crystal & theory & remark & minimum bond length from adsorbed-species hafnium to surface nitrogen [Å] & nearest-neighbor distance from adsorbate Hf to surface Hf [Å] & minimum bond length from adsorbed-species carbon to surface hafnium [Å] & minimum bond length from adsorbed-species hydrogen to surface hafnium [Å] & maximum Hf–C bond distance in the adsorbate [Å] & r_max(C–C), adsorbate-internal bonds [Å] \\
\hline
Hf(NH3)Cp adsorbed on Hf/N-terminated HfN(100) & rev-vdW-DF2 & some starts fell apart, so it may be short-lived & 2.16 & 3.16 & 2.67 & 2.32 & 2.54 & 1.44 \\